compound	space group	theory	remark	result
Sr2Pt5Cu5	Pmmm	DFT (r2SCAN)	-	stiffness coefficient c11 249 GPa; stiffness coefficient c12 97.3 GPa; stiffness coefficient c13 89.4 GPa; stiffness coefficient c22 234 GPa; stiffness coefficient c23 91.4 GPa; stiffness coefficient c33 212 GPa
C14H14Cl2N4Zn	P21, No. 4	r2SCAN+rVV10	-	stiffness coefficient c44 14.7 GPa; stiffness coefficient c55 9.2 GPa; stiffness coefficient c66 6.2 GPa; stiffness coefficient c15 2.3 GPa; stiffness coefficient c25 1.5 GPa; stiffness coefficient c35 6.1 GPa
RbAgMgSe2	Cmme, No. 67	r2SCAN+rVV10	-	stiffness coefficient c44 7.6 GPa; stiffness coefficient c55 9.9 GPa; stiffness coefficient c66 6.4 GPa
Y3NbO7	P-1	DFT (r2SCAN)	-	stiffness coefficient c24 5.0 GPa; stiffness coefficient c25 -1.1 GPa; stiffness coefficient c26 21.6 GPa; stiffness coefficient c34 21.2 GPa; stiffness coefficient c35 -17.0 GPa; stiffness coefficient c36 11.5 GPa
VSi2	I4/mmm	DFT (r2SCAN)	-	stiffness coefficient c11 257 GPa; stiffness coefficient c12 181 GPa; stiffness coefficient c13 92.6 GPa; stiffness coefficient c33 444 GPa; stiffness coefficient c44 220 GPa; stiffness coefficient c66 201 GPa
dellaite (Ca6Si3O11(OH)2)	-	DFT (r2SCAN)	-	stiffness coefficient c24 -3.3 GPa; stiffness coefficient c25 10.1 GPa; stiffness coefficient c26 -5.8 GPa; stiffness coefficient c34 0.6 GPa; stiffness coefficient c35 -3.5 GPa; stiffness coefficient c36 0.1 GPa
YZrRh2	P4/mmm, No. 123	DFT (r2SCAN)	-	stiffness coefficient c11 184 GPa; stiffness coefficient c12 116 GPa; stiffness coefficient c13 110 GPa; stiffness coefficient c33 191 GPa; stiffness coefficient c44 38.7 GPa; stiffness coefficient c66 38.0 GPa
Ba2TaO3N	Cmcm, No. 63	DFT (r2SCAN)	-	stiffness coefficient c11 187 GPa; stiffness coefficient c12 71.1 GPa; stiffness coefficient c13 67.2 GPa; stiffness coefficient c22 226 GPa; stiffness coefficient c23 62.5 GPa; stiffness coefficient c33 246 GPa
Ti8ON7	Fm-3m, No. 225	DFT (r2SCAN)	-	stiffness coefficient c11 579 GPa; stiffness coefficient c12 137 GPa; stiffness coefficient c44 166 GPa
CuRhSe2	R-3m, No. 166	DFT (r2SCAN)	-	stiffness coefficient c11 120 GPa; stiffness coefficient c12 48.7 GPa; stiffness coefficient c13 70.2 GPa; stiffness coefficient c33 248 GPa; stiffness coefficient c44 7.2 GPa; stiffness coefficient c14 -0.2 GPa
Na3NpO4(OH)2	Fdd2, No. 43	DFT (r2SCAN)	-	stiffness coefficient c11 56.2 GPa; stiffness coefficient c12 17.8 GPa; stiffness coefficient c13 40.3 GPa; stiffness coefficient c22 70.6 GPa; stiffness coefficient c23 28.2 GPa; stiffness coefficient c33 83.9 GPa
SrNiP	Cmce, No. 64	DFT (r2SCAN)	-	stiffness coefficient c11 114 GPa; stiffness coefficient c12 24.6 GPa; stiffness coefficient c13 27.6 GPa; stiffness coefficient c22 183 GPa; stiffness coefficient c23 88.6 GPa; stiffness coefficient c33 162 GPa
K14Fe4O13	P21/c, No. 14	r2SCAN+U	-	stiffness coefficient c46 -1.6 GPa
Cu6Si	R-3m, No. 166	DFT (r2SCAN)	elastically unstable	stiffness coefficient c11 274 GPa; stiffness coefficient c12 126 GPa; stiffness coefficient c13 90.6 GPa; stiffness coefficient c33 309 GPa; stiffness coefficient c44 29.1 GPa; stiffness coefficient c14 48.0 GPa
Chevrel-phase AgMo6Se8	-	DFT (r2SCAN)	-	stiffness coefficient c11 53.6 GPa; stiffness coefficient c12 41.6 GPa; stiffness coefficient c13 43.6 GPa; stiffness coefficient c33 165 GPa; stiffness coefficient c44 19.8 GPa; stiffness coefficient c14 7.6 GPa
SrAsO3	P1, No. 1	DFT (r2SCAN)	-	stiffness coefficient c45 -7.6 GPa; stiffness coefficient c46 -0.9 GPa; stiffness coefficient c56 5.1 GPa